Calculated properties

lanthanum hafnium germanide LaHfGe3 (P63/mmc, No. 194)
functional: DFT (r2SCAN)
field gradient Vzz (La): 3.57 ×10²¹ V/m²
field gradient's asymmetry (La): 0.00
quadrupole coupling size (La): 17.8 MHz
highest NQR line (La): 3.81 MHz
field gradient Vzz (Hf): -11.7 ×10²¹ V/m²
field gradient's asymmetry (Hf): 0.00

barium lead sulfide Ba4PbS5 (I4, No. 79)
functional: r2SCAN + SOC
r2SCAN gap with the coupling: 2.59 eV

silver tantalum fluoride Ag6TaF12 (R-3, No. 148)
functional: DFT (r2SCAN)
shear modulus: 4.5 GPa
Young's modulus: 13.2 GPa
Poisson ratio: 0.45
density: 5.81 g/cm³
hydrostatic bulk modulus: 44.0 GPa
universal anisotropy index: 1.9

RuMo2Te4 (P-1)
functional: r2SCAN+rVV10
elastic constant (C11): 120 GPa
elastic constant (C12): 11.3 GPa
elastic constant (C13): 9.5 GPa
elastic constant (C22): 121 GPa
elastic constant (C23): 8.1 GPa
elastic constant (C33): 125 GPa

Sc2WNi9 (P4/mmm)
functional: DFT (r2SCAN)
states at Fermi level with spin-orbit coupling: 0.34 per eV per atom
cohesive energy with spin-orbit coupling: 4.99 eV/atom

C5H6N2OSe (P21/c)
functional: r2SCAN+rVV10
nearest neighbours (H–N): 1.03 Å
nearest neighbours (C–H): 1.08 Å
nearest neighbours (C–O): 1.24 Å
nearest neighbours (C–N): 1.35 Å
nearest neighbours (C–C): 1.36 Å
nearest neighbours (C–Se): 1.83 Å

calcium copper thorium sulfide Ca2Cu2ThS5 (C2/m, No. 12)
functional: DFT (r2SCAN)
mean Bader basin volume (Ca): 14.1 Å³
mean Bader basin volume (Cu): 13.3 Å³
mean Bader basin volume (Th): 20.2 Å³
mean Bader basin volume (S): 27.7 Å³

potassium iron oxide K4Fe2O5 (P21/c, No. 14)
functional: r2SCAN + SOC
magnetic anisotropy constant: 0.039 MJ/m³
magnetic anisotropy energy: 0.023 meV per magnetic atom

NiMn2Ti3(PO4)6 (R3, No. 146)
functional: r2SCAN+U
bulk over shear modulus: 2.19
longitudinal sound speed: 8.01 km/s
transverse sound speed: 4.26 km/s
mean sound speed: 4.76 km/s
Debye temperature: 614 K
minimum lattice thermal conductivity: 1.7 W/(m K)

barium nickel arsenide BaNi9As5 (P63/mmc, No. 194)
functional: DFT (r2SCAN)
field gradient Vzz (Ba): -0.97 ×10²¹ V/m²
field gradient's asymmetry (Ba): 0.00
quadrupole coupling size (Ba): 5.56 MHz
highest NQR line (Ba): 2.78 MHz

sodium tin selenide Na6Sn2Se7 (C2/c, No. 15)
functional: r2SCAN+rVV10
calculated least direct gap: 1.94 eV
calculated band gap with spin-orbit coupling: 1.89 eV

Sr-Ca-Zn compound Sr2Ca3Zn4 (P21/c, No. 14)
functional: DFT (r2SCAN)
elastic constant (C44): 12.9 GPa
elastic constant (C55): 9.6 GPa
elastic constant (C66): 17.0 GPa
elastic constant (C15): -5.1 GPa
elastic constant (C25): -0.1 GPa
elastic constant (C35): -2.4 GPa